Compound  System  Method  Remark  Result
the reaction Mo(NH)Cl2* → MoCl2* + NH* on Mo/N-terminated β-Mo2N(001)  -  rev-vdW-DF2  this method puts whole depositions too far uphill  ΔE_rxn (species adsorbed separately) -0.16 eV
HfO2:Er (Pca2₁, 6.25% cation-site substitution, 1.56% of O sites vacant for charge balance)  fully relaxed, one Hf30Er2O63 SQS, lowest unconstrained polarization switching pathway found for 32 f.u.  DFT-PBEsol  not checked against measurements  switching barrier E_b 50.9 meV per formula unit
Ru(0001) with one fcc-bound H atom per top-layer Ru atom  N atom (bonded to 2 H and C, and to Ru of the surface) of intact adsorbed BuNH2, θ = 0.99 nm⁻²  PBEsol ΔSCF on r²SCAN+rVV10 geometries  not checked against measurements  core-level N 1s binding-energy shift (relative to N bonded to 2 H and C in gaseous BuNH2, after adding the adsorbate-free surface's work function) -0.39 eV
dissociation of adsorbed AlH2I into AlHI* and H* on Al-terminated θ-CuAl2(001)  -  RPBE//rev-vdW-DF2  this method puts whole depositions too far uphill  ΔE_rxn (species adsorbed separately) 0.13 eV
H-covered Si(110) surface, apart from the reacting sites  reaction SiH3CH3(g) → SiH3* + CH3* (dissociative adsorption) at two bonded surface atoms (bare Si and bare Si), lateral cell area of 1.25 nm²  rev-vdW-DF2//r²SCAN+rVV10  r2SCAN+rVV10 missed its lab check on barriers  surface reaction barrier from the adsorbed reactant, E_act 1.32 eV; saddle-point energy relative to the separated reactants 0.84 eV; barrier for the reverse reaction 2.97 eV; maximum uphill energy along the reaction pathway, from any state to any later one 1.32 eV
gas-phase reaction ZnMe2 + H2O → ZnMe(OH) + CH4  -  ωB97M-V//PBE0-D3(BJ)  not checked against measurements; the barrier from the reactants' complex may be much higher  Δ‡H (one step, 298 K, from separated reactants) 80.1 kJ/mol; Gibbs free energy of activation at 298 K and 1 bar (one step, relative to separated reactants) 116 kJ/mol; Gibbs free energy of activation at 500 K and 1 bar (one step, relative to separated reactants) 142 kJ/mol; Gibbs free energy of activation at 700 K and 1 bar (one step, relative to separated reactants) 166 kJ/mol
wurtzite aluminum nitride  aluminum-site lanthanum  r²SCAN with HSE06 band edges  -  highest stable defect charge state 1 e; minimum stable charge state 0.00 e
a shorted capacitor of wurtzite Ga0.67Sc0.33N (0001) between Ta-ended TaN(111) electrodes  8 cation planes thick, ordered alloy with zigzag chains of the rarer cation, rock-salt TaN strained to fit the film, single domain  LDA on r²SCAN+rVV10 geometries  the same calculation in HSE06 missed its lab check; the electrode is strained by up to 6.5%; an interface reacted  Φ_n (P pointing away from the interface) 1.58 eV; electron Schottky barrier height with polarization pointing toward the interface 0.89 eV; φ_Bp at the interface where P points from the electrode into the film 1.46 eV; depth of the valence-band maximum below the electrode Fermi level (P toward the interface) 2.15 eV